Calculated properties

DFT (r2SCAN) predicts that Rb2K2RhO4 (C2/m) has a lattice constant a of 9.073 Å, a lattice constant b of 6.381 Å and a lattice constant c of 6.382 Å. DFT (LDA) gives the (100) surface of tetragonal AgHg2BSe4 (I-4, No. 82) (t_film = 14.4 Å) an ionization potential of 5.52 eV. TM predicts that rhenium on the bismuth site in tetragonal bismuth oxyselenide (I4/mmm, No. 139) (1 in every 18 substituted) has a net spin moment of the cell of 1.926 μB and a largest spin moment on one atom of 1.461 μB. hybrid DFT (HSE06) predicts that a (10-10) film of MgPd3Cu2 (about 7 Å thick ({211} on the underlying cubic axes)) has a density of states within about 0.2 eV of the Fermi level of 0.192 states/eV per atom. r2SCAN+rVV10 predicts that chromium on the molybdenum site in trigonal ordered VW0.5Mo0.5Te4 (P3m1, No. 156) (1 in every 4 substituted) (remark: doubtful) has a net spin moment of the cell of 8.009 μB and a largest spin moment on one atom of 2.484 μB. PET-OMat-S (machine-learned potential) gives CoAgAl2 (Fm-3m) a lowest optical phonon at the zone centre (negative if imaginary) of 123.3 cm⁻¹. DFT (r2SCAN) predicts that the (110) surface of HgGeSe (Pmn21) (9.9 Å film) (remark: doubtful: it includes the strain energy of another functional's geometry) has a surface energy of 0.24 J/m2. TM predicts that copper on the palladium site in cubic HfCoPdIn (F-43m, No. 216) (1 in every 8 substituted) (remark: doubtful: the average over energy may be far from the value at the Fermi level itself, and can even change the other way) has a spin polarisation near the Fermi level of -10.91 %. DFT-PBEsol gives neutral indium on the erbium site in Heusler ErPd2In (cell size N_atoms = 32) a spin polarisation near the Fermi level of -68.41 %, a net spin moment of the cell of 18.54 μB and a largest spin moment on one atom of 2.603 μB. DFT-PBEsol predicts that rhombohedral CoCu (R-3m, No. 166) has a formation energy of 0.04 eV/atom. DFT-PBEsol gives the (010) surface of orthorhombic RbAgH2Br4 (I222, No. 23) (t_film = 8.1 Å) (remark: doubtful: the cells may differ in a second way, such as a distortion that only some of them made, so their differences needn't come from the stated change) a surface energy of 0.06 J/m2. MS-PBEl gives monoclinic Cu2HgSiSSe3 (Cm, No. 8) a hole mass (harmonic mean over directions) of 0.240 m_e. DFT (r2SCAN) predicts that the (111) surface of cubic Ba6Sr2Pd (Fm-3m, No. 225) (t_film = 14.4 Å) has a mean distance to the nearest neighbour of 3.422 Å, a distance between the film's outermost nuclei of 10.95 Å and a shortest distance between two atoms of 3.093 Å. DFT-PBEsol gives hexagonal Co6HfGe4 (P-6m2, No. 187) a volume of 12.5 Å³/atom. DFT (r2SCAN) predicts that a neutral zirconium monovacancy (site 2 of 2) in monoclinic MgZrTiO5 (Cm, No. 8) (cell size N_atoms = 48) has a mean outward shift of the defect site's first shell of neighbours of 0.135 Å and a largest shift of a host atom of 0.309 Å. MACE-MPA-0 (machine-learned potential) predicts that rhombohedral Ir2Co5 (R-3m, No. 166) (remark: without LO-TO splitting) has a highest zone-center phonon of 231 cm-1.